Calculated properties

ScPt2Zn (space group I4/mmm) was studied in r2SCAN, where its bare intraband plasma frequency ħω_p equals 5.50 eV, its minimum unscreened plasma energy over polarizations equals 3.65 eV, its lowest-energy plasmon equals 13.02 eV, its −ε′/ε″ (633 nm) equals 0.11, its solar absorptance α_s (opaque) equals 40 % and its visible transmittance T_vis at a film thickness of 10 nm equals 24 %.
SrIrIn3Ga (space group No. 51) was studied in r2SCAN, where its bare intraband plasma frequency ħω_p equals 3.26 eV, its minimum unscreened plasma energy over polarizations equals 2.31 eV, its lowest-energy plasmon equals 12.72 eV, its solar absorptance α_s (opaque) equals 43 %, its visible transmittance T_vis at a film thickness of 10 nm equals 17 % and its energy width ΔE of the hyperbolic window equals 0.00 eV.